First-principles data

With r2SCAN+rVV10, we obtain for the (100) OsK2RbO4 surface (space group I-4m2, tetragonal) (6.3 Å film) a conduction band minimum below the vacuum level of 2.9 eV.
With PET-OMAD-S (machine-learned potential), we obtain for GaRu2W (space group P4/mmm, tetragonal) a lowest optical phonon frequency at Γ (imaginary shown as negative) of 151.0 cm-1.
With DFT (PBEsol), we obtain for the (110) SnTe2 surface (space group Pa-3, cubic) (5.3 Å film) an average nearest-neighbour interatomic distance of 2.841 Å, a separation of the film's two opposite outermost atomic planes of 3.994 Å and a shortest nearest-neighbor distance of 2.753 Å.
With r2SCAN+SOC, we obtain for Zn-site Cu in ZnIr2V (space group P4/mmm, tetragonal) (1 in 8) a N(E) within ~0.4 eV of EF of 0.740 states/eV per atom.
Calculations on Se-site As (next to 5 Cd and 1 Mg) in Cd2MgSe3 (space group C2/m, monoclinic) (1 in 18) with r2SCAN meta-GGA yield an a of 13.22 Å, a b-axis length of 3.957 Å, a c lattice constant of 11.27 Å, an average bond length at the dopant site (6 nearest neighbors) of 2.785 Å and a lattice volume change on a per-atom basis of 0.053 %.
Calculations on AuNiBa6 (space group P-31c, trigonal) with MS1 yield a calculated band gap of 0.0 eV.
With BEEF-vdW, we obtain for the (010) surface of CuInGa3 (space group P21/m) (7.8 Å film) a calculated band gap of 0.0 eV.
With PBEsol+DMFT, we obtain for Sn6Ni4Y (space group I-42m, tetragonal) a largest local d moment surviving at long times in the paramagnet of 0.048 μ_B, a maximum instantaneous local moment of a d shell of 0.940 μ_B and a quasiparticle mass enhancement factor m*/mb of 1.125.
Calculations on SnZnBa2 (space group Fm-3m, cubic) with r2SCAN50 (remark: doubtful) yield a calculated widest band gap in the vicinity of the Fermi level of 1.668 eV and a calculated energy gap between occupied and unoccupied states of 1.668 eV.
With LMBJ, we obtain for Al-site Hg (6-fold site) in Al4Bi2O9 (space group Pbam, orthorhombic) (1 in 8) a maximum spin magnetic moment on a single atom of 0.221 μ_B.
With HSE06 hybrid DFT, we obtain for Al4PtCo2 (space group C2/m, monoclinic) a N(E) within ~0.4 eV of EF of 0.298 states/eV per atom.
Calculations on a neutral Ir antisite on the Y site in ZnIr3Y2 (space group R-3m, rhombohedral) (24-atom cell) with PBEsol+U yield a N(E) within ~0.4 eV of EF of 0.822 states/eV per atom.
Calculations on Sn2Zn2AsSb3 (space group C2, monoclinic) with PET-OMat-S (machine-learned potential) yield a bulk modulus B0 of 42 GPa.
Calculations on the neutral Se vacancy in Zn4S2SeTe (space group Pmm2, orthorhombic) (32-atom cell, from the pure elements) with HSE06 hybrid DFT (remark: doubtful: it includes the strain energy of another functional's geometry) yield a defect formation enthalpy ΔHf of 3.5 eV.
With sX-LDA, we obtain for the (11-20) surface of Ba2AuO2I (space group R-3m) (6.5 Å film) a conduction band minimum below the vacuum level of 2.0 eV.
Calculations on a (010) film of Sn2SrSe3 (about 11 Å thick (on the ordered crystal's own axes)) with HSE06 hybrid DFT yield a calculated band gap of 1.2 eV.